First-principles data

NaYF$_{4}$ in I4$_{1}$/amd, #141, temperature: 300 by Boltzmann equation in PET-MAD, on a structure that the potential relaxed and DFT didn't → mean phonon thermal conductivity κ$_{ph}$ at 300 K from the Peierls-Boltzmann equation with a learned interatomic potential 3.24 W/(m K), κ$_{L}$ along the highest-κ$_{L}$ direction (BTE, MLIP, 300 K) 3.26 W/(m K), phonon thermal conductivity κ$_{ph}$ in the direction where it is lowest, from the Boltzmann equation with an ML potential at 300 K 3.19 W/(m K), max-to-min anisotropy ratio of the phonon thermal conductivity at 300 K from BTE calculations with a machine-learned force field 1.02, isotopically pure mean κ$_{L}$ at 300 K (MLIP, BTE) 3.24 W/(m K), mean ratio of phonon linewidth to phonon frequency at 300 K from the Boltzmann equation with MLIP force constants 4.98 %
Cu$_{2}$Al$_{4}$Si$_{3}$As$_{8}$Te in P1, #1, temperature: 300 by Boltzmann equation in PET-MAD, on a structure that the potential relaxed and DFT didn't → mean phonon thermal conductivity κ$_{ph}$ at 300 K from the Peierls-Boltzmann equation with a learned interatomic potential 13.66 W/(m K), κ$_{L}$ along the highest-κ$_{L}$ direction (BTE, MLIP, 300 K) 15.46 W/(m K), phonon thermal conductivity κ$_{ph}$ in the direction where it is lowest, from the Boltzmann equation with an ML potential at 300 K 11.42 W/(m K), max-to-min anisotropy ratio of the phonon thermal conductivity at 300 K from BTE calculations with a machine-learned force field 1.35, isotopically pure mean κ$_{L}$ at 300 K (MLIP, BTE) 13.85 W/(m K), mean ratio of phonon linewidth to phonon frequency at 300 K from the Boltzmann equation with MLIP force constants 0.66 %
Mg$_{2}$HgCdS$_{4}$ in P$\bar{4}$m2, #115, temperature: 300 by Boltzmann equation in PET-MAD, on a structure that the potential relaxed and DFT didn't → mean phonon thermal conductivity κ$_{ph}$ at 300 K from the Peierls-Boltzmann equation with a learned interatomic potential 3.70 W/(m K), isotopically pure mean κ$_{L}$ at 300 K (MLIP, BTE) 3.79 W/(m K), mean ratio of phonon linewidth to phonon frequency at 300 K from the Boltzmann equation with MLIP force constants 2.57 %, ratio of coherences' conductivity κ$_{C}$ to total lattice thermal conductivity at 300 K (Boltzmann equation, machine-learned force field) 3.16 %, four-phonon scattering rate normalized to the total rate for heat-carrying phonons at 300 K (BTE with MLP force constants) 15.5 %, phonon mean free path at 50% cumulative lattice thermal conductivity at 300 K (BTE, machine-learning potential) 14.7 nm
Sc$_{2}$HfS$_{5}$ in C2/m, #12, temperature: 300 by Boltzmann equation in PET-MAD, on a structure that the potential relaxed and DFT didn't → mean phonon thermal conductivity κ$_{ph}$ at 300 K from the Peierls-Boltzmann equation with a learned interatomic potential 5.38 W/(m K), κ$_{L}$ along the highest-κ$_{L}$ direction (BTE, MLIP, 300 K) 7.62 W/(m K), phonon thermal conductivity κ$_{ph}$ in the direction where it is lowest, from the Boltzmann equation with an ML potential at 300 K 3.14 W/(m K), max-to-min anisotropy ratio of the phonon thermal conductivity at 300 K from BTE calculations with a machine-learned force field 2.43, isotopically pure mean κ$_{L}$ at 300 K (MLIP, BTE) 5.41 W/(m K), mean ratio of phonon linewidth to phonon frequency at 300 K from the Boltzmann equation with MLIP force constants 1.80 %
Cs$_{2}$NaSb in R3m, #160, temperature: 300 by Boltzmann equation in PET-MAD, on a structure that the potential relaxed and DFT didn't → mean phonon thermal conductivity κ$_{ph}$ at 300 K from the Peierls-Boltzmann equation with a learned interatomic potential 0.76 W/(m K), κ$_{L}$ along the highest-κ$_{L}$ direction (BTE, MLIP, 300 K) 0.85 W/(m K), phonon thermal conductivity κ$_{ph}$ in the direction where it is lowest, from the Boltzmann equation with an ML potential at 300 K 0.57 W/(m K), max-to-min anisotropy ratio of the phonon thermal conductivity at 300 K from BTE calculations with a machine-learned force field 1.50, isotopically pure mean κ$_{L}$ at 300 K (MLIP, BTE) 0.76 W/(m K), mean ratio of phonon linewidth to phonon frequency at 300 K from the Boltzmann equation with MLIP force constants 3.35 %
Ba3GeTe5 in Pnma, temperature: 300 by Boltzmann equation in PET-MAD, on a structure that the potential relaxed and DFT didn't → mean phonon thermal conductivity κ$_{ph}$ at 300 K from the Peierls-Boltzmann equation with a learned interatomic potential 0.25 W/(m K), κ$_{L}$ along the highest-κ$_{L}$ direction (BTE, MLIP, 300 K) 0.27 W/(m K), phonon thermal conductivity κ$_{ph}$ in the direction where it is lowest, from the Boltzmann equation with an ML potential at 300 K 0.24 W/(m K), max-to-min anisotropy ratio of the phonon thermal conductivity at 300 K from BTE calculations with a machine-learned force field 1.14, isotopically pure mean κ$_{L}$ at 300 K (MLIP, BTE) 0.26 W/(m K), mean ratio of phonon linewidth to phonon frequency at 300 K from the Boltzmann equation with MLIP force constants 7.45 %
Be$_{5}$PoTe$_{4}$ in I$\bar{4}$, #82, temperature: 300 by Boltzmann equation in PET-MAD, on a structure that the potential relaxed and DFT didn't → mean phonon thermal conductivity κ$_{ph}$ at 300 K from the Peierls-Boltzmann equation with a learned interatomic potential 33.28 W/(m K), κ$_{L}$ along the highest-κ$_{L}$ direction (BTE, MLIP, 300 K) 33.64 W/(m K), phonon thermal conductivity κ$_{ph}$ in the direction where it is lowest, from the Boltzmann equation with an ML potential at 300 K 32.57 W/(m K), max-to-min anisotropy ratio of the phonon thermal conductivity at 300 K from BTE calculations with a machine-learned force field 1.03, isotopically pure mean κ$_{L}$ at 300 K (MLIP, BTE) 42.28 W/(m K), mean ratio of phonon linewidth to phonon frequency at 300 K from the Boltzmann equation with MLIP force constants 0.37 %
LiBaSr$_{4}$SbTe$_{4}$ in P4/nmm, #129, temperature: 300 by Boltzmann equation in PET-MAD, on a structure that the potential relaxed and DFT didn't → mean phonon thermal conductivity κ$_{ph}$ at 300 K from the Peierls-Boltzmann equation with a learned interatomic potential 4.26 W/(m K), κ$_{L}$ along the highest-κ$_{L}$ direction (BTE, MLIP, 300 K) 5.03 W/(m K), phonon thermal conductivity κ$_{ph}$ in the direction where it is lowest, from the Boltzmann equation with an ML potential at 300 K 2.73 W/(m K), max-to-min anisotropy ratio of the phonon thermal conductivity at 300 K from BTE calculations with a machine-learned force field 1.84, isotopically pure mean κ$_{L}$ at 300 K (MLIP, BTE) 4.34 W/(m K), mean ratio of phonon linewidth to phonon frequency at 300 K from the Boltzmann equation with MLIP force constants 1.29 %